crystal, space group, case, functional, result
Ag2O3, Fdd2, "Pd substituting for Ag, 1 in 12", LDA, total magnetization of the cell 1 μ_B; largest on-site spin moment 0.387 μ_B
YbMgGe, Pnma, -, MS-PBEl, electronic DOS in a window of about ±0.4 eV centered on the Fermi energy 0.131 states/eV per atom
PbSn₆GeSi₄, "C222, No. 21", -, r2SCAN+rVV10, mixing energy relative to Sn₃GeSi₂ and Sn₃PbSi₂ in the I-4m2 structure 4.743 meV per atom
La2AsTe, R3m, "Br substituting for Te, 1 in 13", PBEsol, electronic DOS in a window of about ±0.4 eV centered on the Fermi energy 0.512 states/eV per atom